First-principles data

A dilute solid solution of tantalum in rhombohedral Rh9Ti2W (R3m) was studied in DFT-r2SCAN, where its solution energy of Ta equals -2.51 eV, its Ta dissolution enthalpy under solute-saturated conditions equals 0.02 eV and its change in crystal volume on incorporating a single tantalum impurity equals 1.9 Å3.
A dilute solid solution of tantalum in monoclinic Ir3Rh7 (C2/m) was studied in DFT-r2SCAN, where its solution energy of Ta equals -2.37 eV, its Ta dissolution enthalpy under solute-saturated conditions equals 0.45 eV and its change in crystal volume on incorporating a single tantalum impurity equals 3.6 Å3.
Within DFT-r2SCAN, a dilute Ta solute in Zr3AlC (Cmcm) is found to have a solution energy of Ta of 0.33 eV, a Ta dissolution enthalpy under solute-saturated conditions of 0.33 eV and a change in crystal volume on incorporating a single tantalum impurity of -6.2 Å3.